We ran optB88-vdW//rev-vdW-DF2 on the reaction Co(acac)3(g) + 2/3 Si3H8(g) → CoSi2(s) + 3 CH3CCH(g) + 6 CO(g) + 43/6 H2(g) (acac: acetylacetonate) (remark: this method missed its lab check, putting depositions too far uphill) and found that its ΔEel for the reaction is 13.19 eV, its free energy of reaction, ΔGr, at 200 °C and a partial pressure of 1 bar for each gas is 1.39 eV, its free energy of reaction, ΔGr, at 300 °C and a partial pressure of 1 bar for each gas is -0.70 eV and its free energy of reaction, ΔGr, at 400 °C and a partial pressure of 1 bar for each gas is -2.79 eV.
When the reaction Cu(P(CH3)3)Cp(g) + 1/2 chd(g) → Cu(s) + 1/2 C6H6(g) + CpH(g) + P(CH3)3(g) (chd: 1,3-cyclohexadiene) is calculated with optB88-vdW//rev-vdW-DF2 (remark: this method missed its lab check, putting depositions too far uphill), the ΔEel for the reaction is -0.49 eV, the free energy of reaction, ΔGr, at 200 °C and a partial pressure of 1 bar for each gas is -1.16 eV, the free energy of reaction, ΔGr, at 300 °C and a partial pressure of 1 bar for each gas is -1.29 eV and the free energy of reaction, ΔGr, at 400 °C and a partial pressure of 1 bar for each gas is -1.41 eV.